DFT results

With r2SCAN+rVV10, we obtain for 1T-vanadium disulfide an elastic constant (C12) of 34.6 GPa.
Calculations on YVO₃ (space group P2₁/c) with r2SCAN+U yield an elastic constant (C44) of 97.4 GPa, an elastic constant (C55) of 114 GPa, an elastic constant (C66) of 83.7 GPa, an elastic constant (C15) of 12.9 GPa, an elastic constant (C25) of -6.4 GPa and an elastic constant (C35) of 1.7 GPa.